DFT results

- low-density a-InGaZnO₄ model with ρ = 4.75 g·cm⁻³, O atom (bonded to 2 In and 1 Ga at 1.82 to 2.15 Å), non-defective cell, melt-quench realization 2: HSE06 on r2SCAN geometries (remark: such values missed their lab check; a learned potential made the glass) quadrupole coupling C_Q of ¹⁷O 5.06 MHz